Computed values

Compound	Symmetry	System	Method	Band gap of the bands used, in HSE06 with spin-orbit coupling [eV]
Sc2Te3	Fddd	temperature: 600, bands: hse06, carriers: holes, doping: 19	r2SCAN's bands fitted to HSE06's (with spin-orbit coupling)	0.35